Calculations on In2Ag3Sn2 (C2/m) with PBE yield an average nearest-neighbor distance at the 6-coordinate Ag site of 2.973 Å.